First-principles data

Task: estimate the DFT-r2SCAN result for a (100) slab of BaPdAlSi2 (barium palladium aluminum silicide) (I-4m2) (6.4 Å thick film).
Answer: density of states within about 0.2 eV of the Fermi energy 0.517 states/eV per atom

Task: estimate the BLYP result for a (010)-oriented intermetallic Ba2SrAg surface (Pnma) (16.6 Å thick film).
Answer: density of states within about 0.2 eV of the Fermi energy 0.998 states/eV per atom

Task: estimate the DFT (LDA) result for the (11-20) surface of Pt2CuIn4 (R-3m) (10.7 Å film).
Answer: density of states within about 0.2 eV of the Fermi energy 0.479 states/eV per atom

Q: What does DFT-r2SCAN give for a (100)-cut slab of intermetallic PdAuAg (about 9 Å thick, orientation given in the ordered crystal's axes, with magnesium in place of the outermost silver)?
A: The density of states within about 0.2 eV of the Fermi energy is 0.369 states/eV per atom.

Q: What does HSE03 give for a (110)-cut slab of intermetallic HgTl (thickness ≈ 11 Å, Li substituted for the outermost Hg) (remark: doubtful)?
A: The density of states within about 0.2 eV of the Fermi energy is 0.366 states/eV per atom.

Task: estimate the DFT-HSE06 result for the (110) surface of LaY5Al4 (P4/mmm) (10.0 Å film) (remark: doubtful).
Answer: density of states within about 0.2 eV of the Fermi energy 0.568 states/eV per atom

Task: estimate the DFT-PBEsol result for the (110) surface of Co2PtNiAl2 (P4mm) (7.9 Å film).
Answer: density of states within about 0.2 eV of the Fermi energy 0.878 states/eV per atom, near-EF spin polarization -27.25 % and largest single-site spin moment (m_max) 1.283 μ_B

Task: estimate the DFT-r2SCAN result for a (010)-oriented Al2GaHf3NiPd2 surface (Amm2) (6.1 Å thick film).
Answer: density of states within about 0.2 eV of the Fermi energy 0.791 states/eV per atom

Task: estimate the DFT (LDA) result for the (110) surface of TiCo2Al3 (P4/mmm) (9.9 Å film).
Answer: density of states within about 0.2 eV of the Fermi energy 0.829 states/eV per atom

Task: estimate the DFT-PBEsol result for intermetallic Ag3Cu7 (P4mm).
Answer: density of states within about 0.2 eV of the Fermi energy 0.300 states/eV per atom

Task: estimate the HSEsol+SOC result for a (100)-oriented intermetallic La3Ir surface (Pnma) (7.3 Å thick film).
Answer: density of states within about 0.2 eV of the Fermi energy 0.872 states/eV per atom

Task: estimate the r2SCAN+D3(BJ) result for a (11-20) slab of Sc2N (scandium nitride) (P6_3mc) (9.6 Å thick film).
Answer: density of states within about 0.2 eV of the Fermi energy 0.901 states/eV per atom

Q: What does DFT-PBEsol give for a (10-10) slab of PtAl4Si (platinum aluminum silicide) (R-3m) (7.3 Å thick film)?
A: The density of states within about 0.2 eV of the Fermi energy is 0.385 states/eV per atom.

Task: estimate the HSEsol result for Cu3Au-type Ni3Pt.
Answer: density of states within about 0.2 eV of the Fermi energy 0.475 states/eV per atom, near-EF spin polarization -46.95 % and largest single-site spin moment (m_max) 0.936 μ_B

Q: What does MS-B86bl give for the (001) surface of Sc2ZrN3 (Immm) (4.8 Å film)?
A: The density of states within about 0.2 eV of the Fermi energy is 0.328 states/eV per atom.

Task: estimate the DFT-r2SCAN result for a (11-20)-oriented C2N2TaTi3 surface (R-3m) (6.1 Å thick film).
Answer: density of states within about 0.2 eV of the Fermi energy 0.476 states/eV per atom